Computed values

Compound, Case, Theory, Remark, Result
I in place of one Cu atom 5.4 Å below the Cu(100) surface, -, rev-vdW-DF2, this method missed its lab check on pure metals, "substitution energy of I for Cu (I referenced to gas-phase HI minus ½ H2, Cu to solid Cu) 2.22 eV"
B substituting for one Al atom at a depth of 5.5 Å in Al-terminated γ-TiAl(110), (hkl) based on the 4-atom cell, RPBE on rescaled rev-vdW-DF2 geometries, the same calculation in rev-vdW-DF2 missed its lab check on pure metals, "B-on-Al defect formation energy E_f (chemical potentials: gas-phase BH3 − 3/2 H2 for B, elemental solid for Al) 0.87 eV"